Calculated properties

compound; functional; remark; result
amorphous Hf0.31Zr0.31Al0.25Si0.13O1.18N0.46; r2SCAN meta-GGA; a learned potential made the glass; static dielectric constant 18.5
amorphous As17Se83 (at.%); r2SCAN meta-GGA; a learned potential made the glass; static dielectric constant 9.65
amorphous SnO2–Al2O3–Ga2O3 (73.4 mol% SnO2, 19.6 mol% Al2O3, 7 mol% Ga2O3); r2SCAN with HSE06's shift; a learned potential made the glass; "theoretical Tauc gap 2.96 eV; refractive index at 633 nm 1.937"
amorphous Sn57Ga33Zn10 oxide; r2SCAN+rVV10; a learned potential made the glass; "density 6.208 g/cm³; Young's modulus 134 GPa; mean coordination of the cations 5.42; mean bond length 2.015 Å; formation energy -1.82 eV/atom"
amorphous Si0.78Al0.22O1.57N0.21; r2SCAN+rVV10; a learned potential made the glass; "density 2.476 g/cm³; Young's modulus 93.1 GPa; mean coordination of the cations 4.03; mean bond length 1.667 Å; formation energy -2.71 eV/atom"
amorphous Al49Zr31Hf20 oxynitride with 28% N; r2SCAN with HSE06's shift; a learned potential made the glass; "theoretical Tauc gap 3.87 eV; refractive index at 633 nm 2.134"
amorphous Zn64Sn31In5 oxide; r2SCAN+rVV10; a learned potential made the glass; "density 6.102 g/cm³; Young's modulus 112 GPa; mean coordination of the cations 4.85; mean bond length 2.030 Å; formation energy -1.66 eV/atom"
amorphous Al2O3–SiO2–Nb2O5 (46.8 mol% Al2O3, 38.7 mol% SiO2, 14.5 mol% Nb2O5); r2SCAN+rVV10; a learned potential made the glass; "density 3.258 g/cm³; Young's modulus 101 GPa; mean coordination of the cations 4.48; mean bond length 1.787 Å; formation energy -3.05 eV/atom"
amorphous SnO2–ZnO–HfO2 (39 mol% SnO2, 35 mol% ZnO, 26 mol% HfO2); r2SCAN+rVV10; a learned potential made the glass; "density 7.161 g/cm³; Young's modulus 124 GPa; mean coordination of the cations 5.47; mean bond length 2.057 Å; formation energy -2.28 eV/atom"
amorphous Hf44Ta33Y23 oxide; r2SCAN meta-GGA; a learned potential made the glass; static dielectric constant 20.1
amorphous SnO2-In2O3-Ga2O3 (molar ratio 80.2:15:4.8); r2SCAN meta-GGA; a learned potential made the glass; static dielectric constant 16.1
amorphous Hf0.62Zr0.38O0.86N0.76; r2SCAN+rVV10; a learned potential made the glass; "density 8.343 g/cm³; Young's modulus 160 GPa; mean coordination of the cations 5.95; mean bond length 2.146 Å; formation energy -2.72 eV/atom"
amorphous SnO2–ZnO–ZrO2 (65 mol% SnO2, 30 mol% ZnO, 5 mol% ZrO2); r2SCAN meta-GGA; a learned potential made the glass; static dielectric constant 14.2
amorphous SnO2–Ga2O3–ZnO (79.3 mol% SnO2, 8.7 mol% Ga2O3, 12 mol% ZnO); r2SCAN+rVV10; a learned potential made the glass; "density 6.325 g/cm³; Young's modulus 125 GPa; mean coordination of the cations 5.60; mean bond length 2.042 Å; formation energy -1.76 eV/atom"
amorphous Ga7As16Sb18Se59 (at.%); r2SCAN with HSE06's shift; "a learned potential made the glass; this method failed a lab check: Tauc gap, between like materials"; theoretical Tauc gap 1.55 eV
amorphous C6N40Si54 (mass density 2.548 g cm⁻³); r2SCAN+rVV10; a learned potential made the glass; "Young's modulus 182 GPa; mean bond length 1.905 Å; formation energy -0.591 eV/atom; pressure -6.2 GPa"